First-principles data

r2SCAN ΔSCF on r2SCAN+rVV10 geometries run on dried amorphous SiO2 substrate with exposed, strained silicon sites and 1.4 × 10¹⁴ free OH groups per cm², F atom (bonded to Si of the surface; one of 2 alike) of reacted ClF3 (split into ClFO (with O from the slab, with no bond to the surface) and 2 × F (on Si)), coverage 0.69 per nm² (remark: its lab check passed, but had no case like this; one small patch, and a learned potential made the glass; the surface is metastable, as it has a lower form; other products may be lower) finished: core-level F 1s binding energy (from the vacuum level of the adsorbate-free surface, calibrated to one measured line) = 692.47 eV
r2SCAN ΔSCF on r2SCAN+rVV10 geometries run on fluorinated wurtzite ZnO(10-10), with 11.9 F per nm², surface F atom (bonded to 3 Zn; 3.2 Å below the adsorbate-free surface's top heavy atom) beside reacted HCOOH (split into CHO2 (on Zn) and H (on O)), coverage 0.75 per nm² (remark: its lab check passed, but had no case like this; the surface is metastable, as it has a lower form; other products may be lower) finished: core-level F 1s binding energy (from the vacuum level of the adsorbate-free surface, calibrated to one measured line) = 691.35 eV